* pyrite-type PdSe2: r2SCAN D(E) averaged from about 0.4 eV below to about 0.4 eV above EF 0.540 states/eV per atom